According to PBEsol at r2SCAN's lattice, an Al substitutional on Si next to a Cu interstitial in α-quartz silicon(IV) oxide (charge +1, C1 symmetry, local vibrational mode: the highest of 2, mostly of atoms other than the defect's Al, in a phonon gap) (remark: its lab check passed, but had no case like this) has a vibrational frequency in the harmonic approximation of 931 cm⁻¹.